First-principles data

SCAN gives ordered AlP<sub>0.5</sub>As<sub>0.5</sub> [#31] (remark: doubtful) an average electron effective mass of 0.32 m0.
PET-OMat-S+D3(BJ) (machine-learned potential) predicts that In<sub>5</sub>GaTe<sub>2</sub>Se<sub>4</sub> [#8] has a bulk modulus B<sub>0</sub> of 26 GPa.
PBE+D3(BJ) gives a neutral S vacancy (site 4 of 4) in Hf2S2TeSe [P3m1] (36-atom cell) an average outward displacement of the defect's nearest neighbors of 0.315 Å and a max. displacement of host atoms of 0.334 Å.
DFT-PBE predicts that a 2D form of 3R-molybdenum(IV) selenide (4 layers) (remark: doubtful) has an electron affinity of 4.16 eV.
PET-MAD-S 1.6+D3(BJ) (machine-learned potential) gives ZrSnS<sub>4</sub> [#10] a Voigt–Reuss–Hill shear modulus of 21.66 GPa, a modulus of elasticity (Hill average) of 53.97 GPa and a Poisson's ratio ν<sub>H</sub> in the Hill approximation of 0.246.
DFT (r2SCAN) gives zinc-blende Sn<sub>0.5</sub>Si<sub>0.5</sub> a bulk modulus B<sub>0</sub> of 64 GPa.
DFT-PBEsol predicts that a neutral arsenic-site vacancy (V$_{\mathrm{As}}$) in Ga$_{2}$InAlP$_{3}$As [Pm] (32-site supercell) has an average outward displacement of the defect's nearest neighbors of -0.269 Å and a max. displacement of host atoms of 0.885 Å.
DFT-PBE predicts that CdZn4S5 [Cm] has an a of 6.767 Å, a lattice parameter b of 3.907 Å and a unit-cell edge length c of 16.27 Å.